monoclinic Fe2Co7Pt3 (space group Cm, no. 8), biaxially strained by -3% in the (001) plane / mBEEF / density of states within about 0.4 eV of the Fermi level: 0.751 states/eV per atom / spin polarisation near the Fermi level: -59.82 % / largest spin moment on one atom: 2.962 μB
Zr2FeGaC (space group P4/mmm) / r2SCAN meta-GGA (remark: not the ground state) / formation energy: -0.52 eV per atom